First-principles data

formula & symmetry & system & functional & result \\
\hline
Zr$_5$CSb$_3$ & #193 & neutral oxygen interstitial defect (O$_{\mathrm{i}}$), 36-atom host supercell, chemical potentials taken from the elemental phases & SevenNet-l3i5 (machine-learned potential) & formation energy -1.62 eV \\
GeSi$_5$ & #146 & neutral silicon vacancy (VSi) (site 5 of 6), 48-atom simulation cell & DFT (PBEsol) & mean outward shift of the defect site's first shell of neighbours -0.452 Å; largest shift of a host atom 0.527 Å \\
MgCu$_2$TiS$_4$ & #82 & - & AM05 & elastic constant C44 20.73 GPa; highest zone-centre vibration of the computed cell 408.6 cm⁻¹; Poisson's ratio (Hill average) 0.398; longitudinal speed of sound in a polycrystal 5.367 km/s; transverse speed of sound in a polycrystal 2.206 km/s; elastic Debye temperature 276.3 K \\
titanium disilicide (TiSi$_2$) & #153 & titanium-site gallium (GaTi), substitution level 1/9 & HSE06 hybrid DFT & substitution energy 3.55 eV \\
SrIr$_2$Ge$_2$(100) slab & #139 & film thickness 6.3 Å & HISS & computed band gap 0.00 eV \\
Ag4In4TeSe7 & P1 & - & r2SCAN meta-GGA & volume 29.0 Å³/atom \\
wurtzite magnesium selenide & #186 & magnesium-site iridium (IrMg), with 4.17% iridium & DFT (PBEsol) & net spin moment of the cell 3 μB; largest spin moment on one atom 1.487 μB \\
ordered Cd$_{0.8}$Zn$_{0.2}$Se$_{0.2}$Te$_{0.8}$(100) slab & #119 & film thickness 6.7 Å & r2SCAN meta-GGA & ionization potential 5.47 eV \\
TiCo$_2$Al$_3$ & #123 & - & MACE-MPA-0 (machine-learned potential) & lowest optical phonon at the zone centre (negative if imaginary) 141.6 cm⁻¹ \\
Sn$_5$Ge$_7$ & #3 & - & MS-B86bl & density of states within about 0.4 eV of the Fermi level 0.077 states/eV per atom \\
WMoSTe2Se & Pm & - & rev-vdW-DF2 & energy of mixing from WMoSSe3 and WMoSTe3 in the Pm structure 1.889 meV/atom \\
Cs2SnCl4Br2 & I4/mmm & - & HSE06 hybrid DFT & computed widest gap near the Fermi level 3.485 eV; computed gap between filled and empty levels 3.485 eV \\